Computed values

SnSr2Te3 in C2/c by HSE06 → ΔHf -1.36 eV atom⁻¹
ZnCd2MgTeS3 in Cm by HSE06 → calculated band-gap energy 2.04 eV
Mg3Sr4, (110) film, thickness ≈ 9 Å, Ca substituted for the outermost Mg by r2SCAN → calculated band-gap energy 0.00 eV
UNa4O5 in I4/m, neutral O-site vacancy (5-fold site), 40 atoms/cell by PBEsol (remark: doubtful) → maximum local spin moment 0.672 μ_B
Nb3CN2(001) in Immm, 4.7 Å thick film by PET-OMat-S (machine-learned potential) → surface energy per unit area 1.71 J/m2
In4Mg7Ca3 in P-1, neutral H at an interstitial site, relative to the pure elements, supercell of 28 atoms by r2SCAN+D3(BJ)+SOC (remark: doubtful: it includes the strain energy of another functional's geometry) → energy of formation 0.09 eV
MnAgSe2(11-20) in P-3m1, 5.6 Å thick film by PBEsol+DMFT → calculated band-gap energy 0.00 eV
gallium antimonide-I, Br substitutional on Sb, substituted fraction x = 1/16 by PBEsol → calculated ε(lowest unoccupied) − ε(highest occupied) 0.000 eV
AuCu3Sn4 in P-3m1, neutral Sn vacancy (site 2 of 4), 48-atom cell by HSE06 → electronic DOS in a window of about ±0.4 eV centered on the Fermi energy 0.295 states/eV per atom
GaInSe2 in P3m1, sheet, 1L by vdW-DF-cx (remark: doubtful) → electron affinity χ 4.28 eV
LaBiO3 in Pnma by BEEF-vdW (remark: doubtful) → me* 1.05 mₑ
NiPtFe, (100) film, ~8 Å thick, indexed on the ordered crystal's axes by r2SCAN → magnetic moment per atom 1.42 μB per atom
Ga3Cu3Rh in P63/m by PET-MAD-S 1.6 (machine-learned potential) → lowest zone-center optical phonon frequency (negative if imaginary) 82.48 cm⁻¹
La2PdAu3Ge4 in P-4m2 by BEEF-vdW → electronic DOS in a window of about ±0.4 eV centered on the Fermi energy 0.463 states/eV per atom
ZnCu2RuY4 in R-3m, Co substitutional on Cu, substituted fraction x = 1/8 by HSE06 → electronic DOS in a window of about ±0.4 eV centered on the Fermi energy 0.519 states/eV per atom
MgCd2Se3 in C2/m, Sb substituting for Se (next to 5 Cd and 1 Mg), 1 in 18 by HSE06 → calculated largest Eg near the Fermi energy 0.339 eV, calculated ε(lowest unoccupied) − ε(highest occupied) 0.000 eV
NbTa3N4 in Imm2 by PET-MAD-S 1.6 (machine-learned potential) → ΔHf -1.36 eV atom⁻¹
Pb3Te2Br2 in P-1 by LDA → me* 0.22 mₑ
ReSeTe, neutral Se-site vacancy (site 1 of 2) in a sheet, 36 atoms/cell by r2SCAN+D3(BJ) → E_vac − E_VBM 4.78 eV
PtK2RbO4 in I-4m2 by HSE06 → electronic DOS in a window of about ±0.2 eV centered on the Fermi energy 0.956 states/eV per atom
Zr3GeO8 in P-43m by HSE06 → me* 2.14 mₑ
InHg2AgS4 in Cm, Sb substitutional on Hg (site 1 of 2), substituted fraction x = 1/8 by PBEsol → substitutional energy 0.94 eV
RhMg2(110) in I4/mmm, 11.2 Å thick film by HSE06 → electron work function 4.05 eV
Mg4NiCu2 in R-3m, (0001) surface, 14.0 Å film by r2SCAN → electron work function 3.39 eV
HfSe4 in P4/mcc by PBEsol → ΔHf -0.79 eV atom⁻¹
In2ZnPt9 in P4/mmm, Ga substitutional on In, substituted fraction x = 1/4 by HSE12s → electronic DOS in a window of about ±0.4 eV centered on the Fermi energy 0.551 states/eV per atom
Pd2Ge3(001) in Pnma, 12.6 Å thick film by optB88-vdW → calculated band-gap energy 0.00 eV
Cr3B2 in P4/mbm, neutral H interstitial, 30-atom cell by optB86b-vdW → electronic DOS in a window of about ±0.4 eV centered on the Fermi energy 0.784 states/eV per atom
Co8V(110) in I4/mmm, 5.2 Å thick film by MEAM (force field) → surface energy per unit area 2.26 J/m2
BiSc2Se in R3m by PET-OMAD-S (machine-learned potential) (remark: without LO-TO splitting) → highest phonon wavenumber at q = 0 (without LO–TO splitting) 245 cm⁻¹
CuRb4Si2O7 in P-1 by r2SCAN → unit cell dimension a 6.278 Å, lattice parameter b 7.135 Å, cell parameter along the c axis 7.163 Å
zinc-blende mercury selenide in F-43m, Li substitutional on Hg, substituted fraction x = 1/16 by r2SCAN → unit cell dimension a 6.153 Å, mean distance between the dopant and its 4 nearest neighbours 2.534 Å, relative change in volume per atom -1.866 %